1. ordered Ga0.75Al0.25N [Pm, #6], neutral Al on the Ga site (AlGa) (site 1 of 3), 32-atom cell, from the pure elements: PBEsol+D3(BJ) (remark: doubtful: it includes the strain energy of another functional's geometry) defect formation enthalpy ΔH_f -1.69 eV
2. germanium(IV) nitride [I-43d, #220], neutral interstitial F atom (F_i), 28-atom cell: RPBE calculated max. energy gap near E_F 1.363 eV, calculated ε(lowest unoccupied) − ε(highest occupied) 0.000 eV